DFT results

## L12 Pt3Ag in Pm-3m
DFT-r2SCAN results
magnetization M: 0.00 Bohr magnetons per atom

## InIrO4 in P2/c
r²SCAN+rVV10 results
magnetization M: 0.00 Bohr magnetons per atom

## Ca2LaIr in Cmcm
r²SCAN+rVV10 results
magnetization M: 0.00 Bohr magnetons per atom

## V36CrRh17C18 in P-6m2
DFT-r2SCAN results
magnetization M: 0.02 Bohr magnetons per atom

## OsAl15C8 in P3m1
DFT-r2SCAN results
magnetization M: 0.00 Bohr magnetons per atom

## HfNi6Si4 in R-3m
DFT-PBEsol results
magnetization M: 0.00 Bohr magnetons per atom

## MgGa5O8 in F-43m
DFT-r2SCAN results
magnetization M: 0.00 Bohr magnetons per atom

## Sr3SiCl2 in Immm
r²SCAN+rVV10 results
magnetization M: 0.00 Bohr magnetons per atom

## MoO3-II in P2_1/m
r²SCAN+rVV10 results
magnetization M: 0.00 Bohr magnetons per atom

## Ba3Pt4As4 in Immm
DFT-r2SCAN results
magnetization M: 0.00 Bohr magnetons per atom

## RhSi31B16P16 in C2
DFT-r2SCAN results
remark: the magnetic order is undecided
magnetization M: 0.01 Bohr magnetons per atom

## Sc5In2O2 in Imma
DFT-r2SCAN results
remark: the magnetic order is undecided
magnetization M: 0.06 Bohr magnetons per atom

## LaGe in Pnma
DFT-r2SCAN results
remark: the magnetic order is undecided
magnetization M: 0.15 Bohr magnetons per atom

## ZnAlPSe in R3m
DFT-r2SCAN results
magnetization M: 0.00 Bohr magnetons per atom

## Au3Bi5Sb in P31m
DFT-r2SCAN results
magnetization M: 0.00 Bohr magnetons per atom

## PrY15Mo16O48 in Cm
r²SCAN+U results
remark: 4f moments left out
magnetization M: 0.00 Bohr magnetons per atom